First-principles data

r2SCAN+rVV10//rev-vdW-DF2 predicts that SiH₃OC(CH₃)(CHC(CH₃)(O))(ads) on Ir(111) (remark: the same calculation in rev-vdW-DF2 missed its lab check on binding energies; a lower, chelated state may have been missed) has a free energy of adsorption with harmonic vibrational contributions at 200 °C and 10 Pa of -0.59 eV, a free energy of adsorption with harmonic vibrational contributions at 300 °C and 10 Pa of -0.29 eV and a free energy of adsorption with harmonic vibrational contributions at 400 °C and 10 Pa of 0.00 eV. HSE06 ΔSCF on r2SCAN+rVV10 geometries predicts that a C atom (bonded to 3 H and N; one of 10 alike) of intact adsorbed Ta(NMe2)5 on pristine surface of amorphous InGaZnO₄ (adsorbed at a surface density of 0.86 × 10¹⁴ per cm²) (remark: not checked against measurements; one small patch, and a learned potential made the glass; partly dissociated, with a bond stretched by over 18%; at best metastable, as a reacted form is lower; a bond of the surface opens) has a core-level C 1s binding-energy shift (relative to C bonded to 3 H and N in gaseous Ta(NMe2)5) of 0.62 eV. DFT-r2SCAN predicts that the recoil ejection of SiF from the surface of hydrogen-terminated silicon (100)-(2×1) with singly capped dimer atoms and 0.8 × 10¹⁴ cm⁻² of fluorine in place of hydrogen (SiF recoiling as a unit along the outward normal, bound to the surface by 3 Si–Si bonds, its Si initially 1.51 Å below the uppermost atom, 1.18 nm² supercell at 0 K) (remark: this method missed its lab check on differences between elements' cohesive energies) has a ΔE for removal of neutral SiF to infinity (all atoms frozen) of 6.41 eV. rev-vdW-DF2 gives AlBr₂(a) → AlBr(a) + Br(a) on the Mo(111) facet an Al-Br separation at the saddle point for the dissociating bond of 3.61 angstrom, a magnitude of the imaginary frequency at the transition state in the rigid-slab approximation of 22 1/cm, a transition-state net Bader charge of the adsorbate of -0.33 e and a zero-point vibrational energy correction to the forward reaction barrier of 0.00 eV. HISS gives an O vacancy in amorphous In-Ga-Zn oxide (In:Ga:Zn = 1:1:2) (162-atom sample no. 2) (remark: a learned potential made the glass; not checked against measurements; the highest saddle's energy is only estimated) an effective long-range hopping barrier with the deepest site as energy zero, charge +2 of 1.42 eV. RPBE//r2SCAN+rVV10 gives the reaction SiH3CH3(g) → SiH2CH3* + H* (dissociative adsorption; SiH2CH3 goes to the Ge atom and H to the Si atom) at neighbouring atoms of two dimers in one row (bare Si and bare Ge) on unpassivated, adsorbate-free Si(001) surface, 2×1 (2.36 nm² simulation cell) (remark: r2SCAN+rVV10 missed its lab check on barriers; a state with two lone dangling bonds may have a lower, spin-polarized form) an activation energy from the adsorbed state of 0.59 eV, a transition-state energy relative to the separated reactants of 0.59 eV and an activation energy for the back reaction of 1.53 eV. r2SCAN on HSE06 geometries gives Fe on Al's site in α-Al2O3 (R-3c) (charge +2, spin 3/2, about C3 symmetry, nucleus: Al with 6 O at 1.82 to 2.03 Å, 2.68 Å from the atom with the most spin) an e²qQ/h of ²⁷Al of 5.92 MHz and a net spin within the atom's Voronoi cell of 0.003 electrons. r2SCAN-D4/SMD//B3LYP-D4 with no outer waters predicts that the ligand substitution reaction [Ru(H₂O)₆]³⁺ + NH₃ → [Ru(NH₃)(H₂O)₅]³⁺ + H₂O in water (remark: the same calculation in ωB97M-V/SMD missed its lab check; the method's mean absolute error on like measurements is 8.8 log units) has a log10 of the stability constant at 25 °C of 12.8. DFT-r2SCAN gives an In atom (bonded to 5 O; 2.57 Å from the defect) at an O vacancy holding two H (charge 0; as two H on metals; the missing O was bonded to 4 In; nearest metals In at 2.1 Å, In at 2.1 Å, In at 2.3 Å, In at 2.5 Å and In at 3.5 Å) in amorphous In-Zn oxide (In:Zn = 1:1) (remark: not checked against measurements; a learned potential made the glass; includes a lasting rearrangement of the glass; with the core hole its sign may differ) an initial-state In 1s core-level binding energy shift relative to the In average in the defect-free film of -0.10 eV and an In 1s BE shift (initial state only, same atom, defective minus pristine) of 0.05 eV. scalar-relativistic Hartree-Fock gives an isolated pair of neutral La and Pt atoms (lowest electronic state found, relative to the separate atoms) (remark: not checked against measurements; lacks spin-orbit coupling, which matters here) an interatomic potential energy U(r) at r = 2 Å of 0.421 eV and an interatomic potential energy U(r) at r = 2.2 Å of -1.353 eV. transition-state theory on HSE06-D3(BJ)//r2SCAN+rVV10 gives the reaction [C5H7O2]* + Ru(dmbd)(CO)3 → [C5H7O2]Ru(dmbd)(CO)2* + CO (Ru(dmbd)(CO)3 = tricarbonyl(2,3-dimethylbutadiene)ruthenium) at a full inhibitor layer of acetylacetone (enol) (bound by Hacac + NH2* → C5H7O2* + NH3; 3.4 per nm²) on a-Si₃N₄ slab terminated by NH₂ (4.3 nm⁻²) and NH (4.3 nm⁻²) (lateral cell area 1.16 nm², under 10 Pa of gas) (remark: not checked against measurements; an unconfirmed saddle; its edge-sharing tetrahedra may be unusually reactive; one patch of a glass that a learned potential made; the slab has a lower form; with estimated vibrations) an Arrhenius activation energy of the reaction from the adsorbed state at 250 °C of 1.70 eV, a log10 of the rate constant from the adsorbed state in s⁻¹ at 250 °C of -2.2, a log10 kr (reverse reaction, kr in s⁻¹) at 250 °C of 6.6 and a log10 γ (γ = reaction probability per collision) at 250 °C of -15.8. RPBE on rescaled rev-vdW-DF2 geometries predicts that inward diffusion of F at the Al-terminated γ-TiAl(110) surface (indices of the four-atom cell, 1.5 F atoms/nm², from its most stable site on the surface to that up to 2.15 Å deep) (remark: not checked against measurements) has an overall energy barrier without zero-point correction of 2.80 eV. DFT-r2SCAN predicts that an O atom (bonded to 2 In, 1 Ga and 1 Zn; to 1 In, 1 Ga and 1 Zn without the defect; 3.12 Å from the defect) at interstitial H (charge +1; as a hydroxyl; nearest metals Ga at 2.4 Å, Zn at 2.5 Å, In at 2.5 Å, Zn at 2.7 Å and In at 2.7 Å) in a-InGaZnO (In:Ga:Zn = 4:2:3) (remark: such values missed their lab check; a learned potential made the glass) has a ¹⁷O NMR quadrupolar coupling parameter C_Q of 4.71 MHz and an EFG tensor asymmetry of 0.83. rev-vdW-DF2//r2SCAN+rVV10 gives F₂ adsorption on the bare alpha-quartz SiO₂(0001) slab capped by siloxane bridges (undissociated, 0.70 molecules/nm²) (remark: not checked against measurements) an electronic adsorption energy ΔE_ads, exothermic negative of -0.09 eV. DFT-r2SCAN gives O at an interstitial site in amorphous In-Ga-Zn oxide (In:Ga:Zn = 1:3:6 at. ratio) (at a site where it rests at charge 0 as a peroxide ion, with O bonded to Ga at 1.95 Å, Zn at 2.00 Å, Zn at 2.23 Å, and O bonded to In at 2.31 Å, In at 2.36 Å, Fermi level at the conduction band minimum, against ½O2) (remark: a learned potential made the glass; not checked against measurements, and a related check on crystals missed; a single hole may be bound too weakly; one site in one model) an E_f (q = -1) of 0.16 eV. DFT-r2SCAN predicts that Cᵢ in AlN (charge state -2) has a Bader charge of one N atom 1.5 Å from the defect center of -1.91 e, a Bader charge of one Al atom 1.8 Å from the defect center of 2.35 e, a ⟨q_Bader⟩ over 2 Al atoms at 1.9 Å from the defect centre of 2.41 e, a Bader charge of one Al atom 2.0 Å from the defect center of 2.41 e, a Bader charge of one N atom 2.6 Å from the defect center of -2.38 e and a ⟨q_Bader⟩ over 2 N atoms at 2.8 Å from the defect centre of -2.40 e. TASK on r2SCAN geometries gives the (110) APB in AsB (F4̄3m, #216) (with in-plane displacement from the ideal configuration, biaxial strain ε∥ = +2%, fault repeat distance 30 Å) (remark: not checked against measurements) a theoretical band-gap shrinkage of 0.345 eV, a VBM shift relative to the perfect crystal of 0.011 eV and a conduction band offset relative to the perfect crystal (positive upward) of -0.334 eV. r2SCAN+rVV10 predicts that an M-phase (P21/c) Hf₀.₅Zr₀.₅O₂ (011) film with 8 layers of metal ions and vacuum on both sides (ordered in alternate Hf and Zr planes, both in-plane lattice constants strained by +3%, zero adsorbate coverage) (remark: not checked against measurements; the k-mesh can miss a band edge) has an EA (bulk band edge, higher-vacuum-level surface) of 2.04 eV and an EA (bulk band edge, lower-vacuum-level surface) of 1.96 eV. DFT-r2SCAN gives Si on Hf's site next to a vacancy of O in monoclinic HfO2 (P21/c) (charge 0, on the O site with 3 Hf at 2.04 to 2.14 Å) (remark: such values missed their lab check) an initial-state O 1s BE shift vs. pristine bulk (one atom, 2.0 Å from defect center) of 0.47 eV, an initial-state O 1s BE shift vs. pristine bulk (one atom, 2.1 Å from defect center) of 0.37 eV, an initial-state O 1s BE shift vs. pristine bulk (one atom, 2.7 Å from defect center) of 0.28 eV, an initial-state O 1s BE shift vs. pristine bulk (one atom at 2.8 Å from the defect center, lower-valued of 2 distinct environments there) of -0.73 eV, an O 1s BE shift vs. defect-free bulk in the initial-state approximation (single atom 2.8 Å from the defect centre, higher-valued of 2 environments at this distance) of -0.54 eV and an initial-state O 1s BE shift vs. pristine bulk (one atom at 2.9 Å from the defect center, lower-valued of 2 distinct environments there) of 0.11 eV. HISS gives an O vacancy with added N near the interface of amorphous Al2O3 on amorphous InGaZn4O7 (5.2 Å into the amorphous Al2O3 from interface 1) (remark: one site in one model; the same calculation in HSE06 missed its lab check) a +1/-1 CTL referenced to the VBM of amorphous InGaZn₄O₇ of 2.64 eV. r2SCAN+rVV10//rev-vdW-DF2 predicts that the MoF₅–MoSi₂(110) adsorption system (tetragonal substrate, molybdenum/silicon surface termination) (remark: the same calculation in rev-vdW-DF2 missed its lab check) has an adsorbate binding energy (negative = attractive) of -3.69 eV and a formation energy referenced to solid Mo and gas-phase HF and H₂ of -4.54 eV. r2SCAN+rVV10 predicts that Ruddlesden-Popper Sr3Hf2O7 ((001) film at -2% biaxial strain, space group C2/c, the ideal Ruddlesden-Popper cell's axes a ≤ b) (remark: this method missed its lab check; r2SCAN+rVV10 missed a lab check of how strain shifts anatase's soft mode) has a soft-mode frequency ωs in the a direction of 106 1/cm, a soft-mode frequency along the b axis of 106 1/cm, a frequency of the c-polarised soft phonon of 267 1/cm, a proportion of the ionic dielectric response along a arising from the soft phonon of 0.12, a soft-mode dielectric strength normalised to the sum over all polar phonons (E ∥ b) of 0.12 and a soft-mode fraction of the ionic dielectric constant along c of 0.42. PBE0-D3(BJ) on r2SCAN+rVV10 geometries gives the reaction Si-N + NH3 → Si-NH2 + H-N of one molecule with one Si-N bond in hydrogenated silicon nitride glass (SiN:H, H atomic fraction 20%) represented by Si₄₄N₆₂H₂₆ (single typical site: bond length 1.75 Å, Si under attack with 4 N neighbors, departing N with 3 Si neighbors and angles to the bond of 116° and 125°) (remark: not checked against measurements; the glass is a bond-switching model) an energy of the pre-reaction complex relative to the gas-phase molecule and the bare glass of -0.31 eV. CCSD(T)//ωB97X-D3(BJ) gives the gas-phase dissociative electron attachment e⁻ + SbH2(OMe) → SbH2 + OCH3⁻ (remark: not checked against measurements) a 0 K thermochemical threshold energy of 1.25 eV. ωB97M-V/C-PCM//B3LYP-D4 predicts that the aqueous cleavage of the Si-Si bond of SiH2(OH)-SiF3 (a cluster model of silicon) by HF2⁻ (3 further explicit waters, etchant at 1 mol/L, associative path) (remark: this method missed its lab check; in ωB97M-V/SMD it lies below a neighboring minimum, so is no barrier from that side) has a Gibbs free energy of the fourth transition state (H transfer) relative to the separated reactants at 25 °C of -15.8 kJ/mol. DD-RSH-CAM predicts that B_Li in LiNbO3-type LiO₃Ta has a shortest B–O separation, defect charge +2 of 1.40 angstrom, a B off-site displacement, q = +2 of 0.61 angstrom, a shortest B–O separation, defect charge +1 of 1.39 angstrom, a B off-site displacement, q = +1 of 0.60 angstrom, a shortest B–O separation, defect charge 0 of 1.46 angstrom and a B off-site displacement, q = 0 of 1.99 angstrom. rev-vdW-DF2 predicts that SiMe3(OMe) adsorbed on bare CoSi2(111), ending in a Si-Co-Si trilayer (coverage 0.91 per nm², intact) has a shortest O-Si bond length between adsorbate and surface of 2.05 angstrom. r2SCAN+rVV10 predicts that Ca₄Zr₃O₁₀ in the Ruddlesden-Popper structure (P21/c symmetry, relaxed to zero stress, a ≤ b along the ideal RP parent axes) (remark: the Ruddlesden-Popper cell can't hold tilts that may lower it) has a lattice parameter a of 4.024 angstrom, a unit cell parameter b of 4.024 angstrom, a length of lattice vector c of 27.876 angstrom and a V/f.u. of 225.54 Å3. RPBE//rev-vdW-DF2 gives the reaction Ti(NH3)CpCl3* → TiCpCl3* + NH3* on N/Ti-terminated TiN(100) an activation energy (Ea) relative to the adsorbed reactant state of 0.35 eV. rev-vdW-DF2 predicts that Ru(CH3C(O)CC(CH3)O)(acac) adsorbed on Al-terminated RuAl(100) (acac: acetylacetonate) has a minimum adsorbate–surface Ru–Al distance of 2.36 angstrom, a shortest bond from adsorbate Ru to surface Ru of 3.08 angstrom, a minimum adsorbate–surface O–Al distance of 1.78 angstrom, a minimum adsorbate–surface C–Al distance of 2.02 angstrom, a longest C-C bond length in the adsorbate of 1.52 angstrom and a longest carbon-oxygen bond length in the adsorbate of 1.39 angstrom. a collision-limit estimate on ωB97M-V//PBE0-D3(BJ) predicts that the gas-phase reaction GeF4(OH2) → GeF4 + H2O (remark: not checked against measurements; at the collision or kT/h limit) has a common logarithm of an upper bound on the high-pressure-limit rate constant in s⁻¹ at 300 °C of 13.1. RPBE ΔSCF on r2SCAN+rVV10 geometries predicts that a Sn atom (bonded to 4 O) of gaseous tetrakis(tert-butoxo)tin (Sn(OtBu)4) (free molecule) has a core-level Sn 3d5/2 binding-energy shift (relative to Sn bonded to 4 C in gaseous SnMe4) of 0.82 eV.